First-principles data

We ran rev-vdW-DF2 on Al(CH₃CH(CH₂)CH₃)F₂ adspecies on the Al-terminated (100) surface of NiAl and found that its change in zero-point energy upon adsorption is 0 eV, its net charge of the adsorbed species by Bader analysis is -1.06 e, its work-function difference between the surface with and without the adsorbate, one adsorbate per 1.0 nm² is -0.06 eV and its highest harmonic vibrational frequency of the adsorbate is 3000 cm^-1. We ran rev-vdW-DF2 on SiI4 adsorbed on Si-terminated HfSi(210) (axes b < c < a) (remark: an adsorbate has partly split; a pose with a barely broken bond is lower; some starts fell apart, so it may be short-lived) and found that its change in zero-point energy upon adsorption is -0.02 eV, its net charge of the adsorbed species by Bader analysis is -1.36 e, its work-function difference between the surface with and without the adsorbate, one adsorbate per 1.07 nm² is 0.22 eV and its highest harmonic vibrational frequency of the adsorbate is 249 cm^-1.